Calculated properties

Within DFT (PBEsol), Hf diffusion along the coincidence interface of Cu(111) with bcc Ta(110) (commensurate 14:10 supercell, rotated 10.2°, with Ta strained 3.1%/-2.7%) (remark: the same calculation in r2SCAN missed its lab check; an idealized interface) is found to have a Hf_Cu–V_Cu pair migration barrier along [-101] of 1.77 eV and a Hf_Cu–V_Cu pair migration barrier along [1-21] of 1.77 eV. A surface Hf atom (bonded to 4 O and 2 F, and to As of the adsorbate; 1.0 Å below the adsorbate-free surface's top heavy atom) beside intact adsorbed AsH3 on monoclinic HfO2(001) after fluorination, with 7.6 F atoms/nm² in bridge sites (coverage = 0.95/nm2) was studied in r2SCAN ΔSCF on r2SCAN+rVV10 geometries (remark: its lab check passed, but had no case like this; one of several forms of this termination; the surface is metastable, as it has a lower form; less sure for a transition metal in a compound), where its Hf 4f7/2 relative binding energy (substrate line set to zero) equals 0.02 eV, its initial-state contribution to the Hf 4f7/2 core-level shift relative to the substrate peak equals -0.17 eV and its final-state term of ΔEB(Hf 4f7/2) relative to the substrate peak equals 0.19 eV. Within r2SCAN with HSE06 band edges, interstitial Ni in Dy2O3 [Ia-3] (remark: a lower state may be missing; such peaks were too low in GaN) is found to have an emission peak energy for radiative hole capture in charge state +1 of 1.14 eV. Within HSE06 on r2SCAN geometries, an O atom (bonded to 1 Ga and 2 Zn; 3.59 Å from the defect) at an O vacancy holding two H (charge +2; as one H on metal and a hydroxyl; the missing O was bonded to 3 In and 1 Zn; nearest metals In at 2.2 Å, In at 2.4 Å, Zn at 2.5 Å, In at 3.1 Å and In at 3.2 Å) in a-InGaZnO (In:Ga:Zn = 1:3:6) (remark: such values missed their lab check; a learned potential made the glass) is found to have a ¹⁷O quadrupole coupling constant (C_Q) of 5.66 MHz.